Calculated properties

We ran RPBE//rev-vdW-DF2 on the decomposition of chemisorbed or physisorbed CNH to surface-bound CN and H on Hf/N-terminated HfN(100) (remark: the program warned about an electronic state) and found that its reaction barrier measured from the adsorbed reactant is 0.78 eV.
When BH2F* → BH2* + F* on Mo(111) is calculated with harmonic transition-state theory on rev-vdW-DF2 (remark: this method missed its lab check on barriers), the log₁₀ of the forward rate constant k_f (s⁻¹) at 200 °C is 12.2, the log₁₀ of the forward rate constant k_f (s⁻¹) at 300 °C is 12.3, the log₁₀ of the forward rate constant k_f (s⁻¹) at 400 °C is 12.5, the log10 k_b (s⁻¹ per site, unit coverages) at 300 °C is 6.0 and the reactive sticking coefficient at 300 °C (log10) is 0.0.
When polar orthorhombic (Pca21) HfO2 with Ce on 6.25% of the cation sites (clamped to the polar phase's (001) plane at +2% biaxial strain, in its own lowest orientation, one quasi-random Hf30Ce2O64 cell) is calculated with HSE06 on r2SCAN+rVV10 geometries (remark: not checked against measurements), the ΔE_HOMO relative to the polar Pca2_1 film, aligned at the anions is -0.01 eV and the ΔE_C relative to the polar Pca21 film (aligned at the anions) is 0.06 eV.
We ran r2SCAN-D4//ωB97X-D3(BJ) on the gas-phase dissociation NMe2Pr → (CH3)2NCHCH2CH3 + H (parent molecule: N,N-dimethylpropylamine) (remark: not checked against measurements) and found that its dissociation energy at 0 K is 3.66 eV.
We ran transition-state theory on ωB97M-V//r2SCAN+rVV10 on dimethylbis(methylcyclopentadienyl)hafnium adsorbed on OH/NH-covered β-Si3N4(0001), with 6.0 OH nm⁻² and 6.0 NH nm⁻² (1.50 nm² cell, gas at 10 Pa) (remark: not checked against measurements; the slab has a lower form) and found that its log10 of the fractional coverage of physisorbed or chemisorbed intact molecules in equilibrium with the gas at 250 °C, not counting reactions is -6.4.
When the gas-phase dissociative ionization e⁻ + ScEtCl2 → ScCl2⁺ + C2H5 + 2 e⁻ is calculated with B2GP-PLYP-D3(BJ)//ωB97X-D3(BJ) (remark: not checked against measurements), the 0 K thermochemical threshold energy is 10.02 eV.
We ran r2SCAN+rVV10 on Fe in place of Ti paired with a vacancy of O at the head-to-tail 90° domain wall on (101) in tetragonal PbTiO3 (charge +1, defect at (0.5, 0.5, 0.5) and (0.5, 0, 0.5) of the non-polar parent's cell, one defect per 89 Å² of wall) (remark: not checked against measurements; a lower bound) and found that its barrier to domain-wall motion in the defect-free reference, same wall area is 0.043 eV.
When the gas-phase reaction BiCl2Br → BiCl2 + Br is calculated with a collision-limit estimate on ωB97M-V//PBE0-D3(BJ) (remark: not checked against measurements), the maximum possible log10 k∞ at 200 °C, k∞ in s⁻¹ is -9.7, the maximum possible log10 k∞ at 300 °C, k∞ in s⁻¹ is -5.1 and the maximum possible log10 k∞ at 400 °C, k∞ in s⁻¹ is -1.9.
We ran LAK on r2SCAN geometries on tetragonal SnO2 (P42/mnm) with 2.08% of the O atoms replaced by Cl (1.1×10²¹ cm⁻³) (periodic array of neutral dopants, at the undoped r2SCAN lattice, site symmetry mm2, no spin-orbit coupling) (remark: not checked against measurements; another form is close in energy, and other methods may prefer it) and found that its E_F relative to the CB edge is 1.242 eV.
When one impact of a neutral 14 eV Ar atom on graphite(0001) (incident at 45° from the normal, on a line that passes 1.26 Å from C at the top and 0.43 Å from C at the top, slab at 0 K, depths below the host's highest atom, negative above it) is calculated with r2SCAN molecular dynamics (remark: one trajectory, not a mean), the instantaneous separation r between the projectile and its nearest neighbour at 1.3 fs is 3.47 Å, the instantaneous separation r between the projectile and its nearest neighbour at 9.2 fs is 3.01 Å, the instantaneous separation r between the projectile and its nearest neighbour at 17.2 fs is 2.53 Å, the instantaneous separation r between the projectile and its nearest neighbour at 25.6 fs is 2.10 Å, the instantaneous separation r between the projectile and its nearest neighbour at 33.1 fs is 2.06 Å and the instantaneous separation r between the projectile and its nearest neighbour at 35.2 fs is 2.11 Å.
When the surface reaction NH(ads) → H(ads) + N(ads) on Si-terminated t-MoSi2(112), t = tetragonal is calculated with harmonic transition-state theory on r2SCAN+rVV10//rev-vdW-DF2 (remark: the same calculation in rev-vdW-DF2 missed its lab check on barriers), the log₁₀ of the forward rate constant k_f (s⁻¹) at 200 °C is 0.3, the log₁₀ of the forward rate constant k_f (s⁻¹) at 300 °C is 2.6 and the log₁₀ of the forward rate constant k_f (s⁻¹) at 400 °C is 4.2.
We ran r2SCAN+rVV10 on Mg-doped wurtzite ZnO with Mg on 33.3% of cation sites ((0001) film at +2% biaxial strain, one quasi-random Zn32Mg16O48 cell, single domain) (remark: not checked against measurements) and found that its piezoelectric stress constant e33 is 1.88 C m⁻², its piezoelectric stress constant e31 is -0.57 C m⁻², its piezoelectric stress constant e15 is -0.39 C m⁻² and its piezoelectric stress constant e31,f of a clamped thin film is -1.95 C m⁻².
We ran HSE06 on r2SCAN+rVV10 geometries on rs-MgO (16-f.u. supercell, 1 Mg replaced with Be) (stress-free, space group R3m) (remark: not checked against measurements) and found that its theoretical VBM–CBM gap is 6.52 eV.
We ran RPBE on an individual Pt atom on the (110) surface of W (remark: the same calculation in r2SCAN+rVV10 missed its lab check on metal adatoms) and found that its energy change on adsorbing an isolated atom on the surface (negative if bound) is -5.943 eV.
When the (5 -1 1) facet of rhodium (Rh) (Fm-3m) (unreconstructed, vicinal to (100)) is calculated with RPBE on rescaled PBEsol geometries (remark: not checked against measurements), the electron work function is 4.71 eV.
When adsorbed Ti(NH3) on N/Ti-terminated TiN(100) is calculated with rev-vdW-DF2, the closest Ti(ads)–N(surf) contact is 2.02 Å, the minimum Ti(ads)-Ti(surf) bond distance is 2.46 Å, the Ti–N bond length in the adsorbate is 2.25 Å and the longest N-H bond length in the adsorbate is 1.03 Å.
When HCl-induced Si–H bond breaking in the silicon model cluster SiH(SiH3)2–H in water (3 further explicit waters, etchant at 1 mol/L, its parts already together, direct path with no adduct) is calculated with DLPNO-CCSD(T)/CBS//B3LYP-D4 plus ωB97M-V/SMD solvation (remark: this method missed its lab check), the Gibbs free energy of the reactant complex relative to the separated reactants at 25 °C is 32.2 kJ mol⁻¹, the free energy change at 25 °C from the separate reactants to the transition state for Si-Cl bond making, Si-H bond breaking and 2 H transfers is 112.2 kJ mol⁻¹ and the ΔG of the product complex vs. separated reactants (25 °C) is -17.0 kJ mol⁻¹.
We ran DLPNO-CCSD(T)/CBS//B3LYP-D4 plus ωB97M-V/SMD solvation on the cleavage of the Si–N bond of the silicon nitride cluster model Si(NH2)3-NHSiH3 by HCl in aqueous solution (3 further explicit waters, etchant at 1 mol/L, its parts already together, associative path) (remark: this method missed its lab check; probably overstates the barrier, as another protonated group would leave first; ωB97M-V's Si-N barriers are far below those from measured etch rates) and found that its free energy of activation ΔG_act (25 °C, max. rise from reactants or any prior minimum, even off-path) is 139.2 kJ mol⁻¹ and its log10 of the pseudo-first-order Eyring rate constant per bond in s⁻¹ at 25 °C and 1 mol/L preassociated etchant is -11.6.
We ran r2SCAN+rVV10 on ferroelectric Pca21-phase ZrO2 with uncompensated V_O (4.69% of O sites) (stress-free, Zr32O61 cell) and found that its crystal density is 5.998 g/cm3 and its effective phonon frequency of the polar modes is 315 cm⁻¹.
We ran r2SCAN+rVV10 on antipolar orthorhombic (Pbca) HfO2 with Si on 12.5% of the cation sites, with the dopants filling adjacent cation planes in turn, normal to the polar phase's c axis (stress-free, Hf28Si4O64 cell) (remark: not checked against measurements) and found that its pseudocubic short-axis length is 4.989 Å, its length of the middle pseudocubic axis is 5.004 Å and its longest pseudocubic lattice constant is 5.189 Å.
When isopropoxodimethylaluminium adsorbed on Cu2O(100) with 5.6 bridging OH per nm² (a model of copper's native oxide) (1.43 nm² cell) is calculated with r2SCAN+rVV10 (remark: includes a rearrangement of the surface), the shortest Al–O distance between the molecule and the surface (Al in the molecule, O in the surface) is 1.84 Å, the shortest O–Cu distance between the molecule and the surface (O in the molecule, Cu in the surface) is 1.89 Å, the shortest O–H distance between the molecule and the surface (O in the molecule, H in the surface) is 2.06 Å, the relative lengthening of the molecule's most elongated Al-O bond upon adsorption is 8 % and the adsorbate net charge from Bader analysis is 0.12 e.
We ran PBEsol on the band of the O-H stretch of OH bonded to two Hf (one mode per cell) at the reacting site after the step Hf-O-H* + HfCl4 → Hf-O-HfCl3* + HCl (earlier: HfCl4 binds at O-H and loses Cl as HCl, then H2O replaces the grafted group's Cl with OH, releasing HCl (three times)) on α-cristobalite SiO2(101) surface with 4.9 single silanol groups per nm² (1.6 nm² cell) (remark: such values missed their lab check in r2SCAN+rVV10; the product may have lower forms) and found that its harmonic frequency is 3687 cm⁻¹.
We ran r2SCAN+rVV10 on the reaction Si-O + NH3 → Si-NH2 + H-O of one molecule with one Si-O bond in Si2N2O (amorphous) (at one 1.63 Å bond picked for a low transition state, with the attacked Si bonded to 3 O and 1 N, and the leaving O to 2 Si at an angle of 122° to the bond, in the product) (remark: a learned potential made the glass; the attacked bond doesn't fully break) and found that its internuclear distance r between the attacked silicon and the leaving oxygen is 1.96 Å, its distance between the attacked Si and the N of the molecule is 1.71 Å, its N(molecule)–H(transferred) distance is 2.37 Å and its O···H distance (leaving atom to transferred atom) is 0.98 Å.
We ran scalar-relativistic r2SCAN on an isolated neutral He–Pt atom pair (lowest electronic state found, relative to the separate atoms) (remark: not checked against measurements; lacks spin-orbit coupling, which matters here) and found that its interaction potential at an internuclear distance of 2 Å is 0.284 eV, its interaction potential at an internuclear distance of 2.2 Å is 0.165 eV, its interaction potential at an internuclear distance of 2.4 Å is 0.101 eV and its interaction potential at an internuclear distance of 2.6 Å is 0.064 eV.
When the reaction Rh(CH2CHCH2)(CO)* → Rh(CH2CHCH2)* + CO* on Si-terminated MnP-type RhSi(011) (axes b < a < c) is calculated with r2SCAN+rVV10//rev-vdW-DF2 (remark: the same calculation in rev-vdW-DF2 missed its lab check; only an estimate, as no saddle converged), the reaction barrier measured from the adsorbed reactant is 1.59 eV.
When vacancy-assisted hafnium migration in nickel monoaluminide (NiAl) (Pm-3m) (on Al's site, paired with a vacancy of Al, rich limits set by the pure elements or spontaneous vacancies, ignoring other compounds) is calculated with optB86b-vdW on r2SCAN geometries (remark: the same calculation in r2SCAN missed its lab check; an upper bound; diffusion in real samples may be far faster), the E_a for diffusion, equilibrium c_v, Ni-rich is 2.35 eV and the E_a for diffusion, equilibrium c_v, Al-rich is 3.41 eV.
When substitutional C at the Si site 3.0 Å below the Co/Si-terminated CoSi(100) surface (C relaxes off the site) is calculated with rev-vdW-DF2 (remark: this method missed its lab check on pure metals), the ΔE_seg (this site minus the equivalent site at 4.4 Å depth) is -0.04 eV.
We ran HISS on Mn on Ga's site in beta-Ga2O3 (C2/m) (on the Ga site with 6 O neighbours at a mean 2.00 Å, net spin 4 μB at charge 0 and 5 μB at charge -1) (remark: the host also self-traps holes; from an extrapolated curve; such barriers missed their lab check, and real ones can be far lower) and found that its classical hole capture barrier at charge -1 from the configuration coordinate diagram is 0.85 eV.
When electron-impact ion-pair formation of Si⁺ and Br⁻ from gas-phase SiBr is calculated with B2GP-PLYP-D3(BJ)//ωB97X-D3(BJ) (remark: not checked against measurements), the 0 K thermochemical threshold energy is 8.47 eV.
We ran HSE06 on r2SCAN geometries on an O atom (bonded to 2 Ga and 1 Zn; 2.85 Å from the defect) at an O vacancy (charge +2; the missing O was bonded to 1 Ga and 2 Zn; nearest metals Ga at 2.0 Å, Ga at 3.0 Å, Zn at 3.0 Å, Zn at 3.0 Å and Ga at 3.1 Å) in amorphous InGaZnO4 quenched at 270 K/ps (remark: such values missed their lab check; a learned potential made the glass; includes a lasting rearrangement of the glass) and found that its ¹⁷O NMR quadrupolar coupling parameter C_Q is 5.43 MHz.
We ran transition-state theory on HSE06-D3(BJ)//r2SCAN+rVV10 on the reaction SiH2Cl* → SiH2* + Cl* (decomposition of an adsorbed fragment; the group's Cl moves to a surface Ge atom that is three or more bonds from its site, and its Si atom bonds to a surface Ge atom that is two bonds from its site) at the two atoms of one dimer (Ge-SiH2Cl and Ge-Cl) on otherwise clean Ge(001)-2×1 (2.56 nm² cell) (remark: r2SCAN+rVV10 missed its lab check on barriers; a higher saddle may lie on the way; a state with two lone dangling bonds may have a lower, spin-polarized form; other bonds change too) and found that its log10 of the rate constant in s⁻¹ at 300 °C is -0.9, its log10 of the rate constant in s⁻¹ at 400 °C is 1.1 and its log10 of the rate constant in s⁻¹ at 500 °C is 2.5.
We ran HSE06 on an O vacancy with 2 added H near the a-SiO2/a-InGaZnO4 interface (model 2) (1.8 Å into the amorphous SiO2 from interface 2) (remark: one site in one model; shallow levels aren't counted; the passivant doesn't stay bonded at the defect; its depth differs with its charge) and found that its most stable defect charge state with the Fermi energy at the amorphous InGaZnO4 valence-band edge is 4 e and its stable charge state with the Fermi level at the conduction band minimum of a-InGaZnO4 is 2 e.